DFT results

[PBEsol] Mo diffusing along the Σ11 (113)[1-10] STGB of fcc Ir (remark: the same calculation in r2SCAN missed its lab check): ΔE for moving the solute from its most stable bulk Ir site to the segregation site (negative = downhill) = -0.05 eV
[PBEsol] C diffusion along the Ir(111)/Ta-terminated WC-type TaN(0001) coincidence interface, near-coincidence 16:13 cell, rotated through 13.9°, TaN layer under 2.7% and 2.7% in-plane strain (remark: the same calculation in r2SCAN missed its lab check; an idealized interface): ΔE for moving the solute from its most stable bulk Ir site to the segregation site (negative = downhill) = -2.10 eV
[RPBE] C diffusion along the coincidence interface of Ir(111) with Si-terminated 3C-SiC(111), matched at 4:3 surface cells, rotated by 30°, SiC strained by 1.9% and 1.9% (remark: the same calculation in r2SCAN missed its lab check; an idealized interface): ΔE for moving the solute from its most stable bulk Ir site to the segregation site (negative = downhill) = -0.76 eV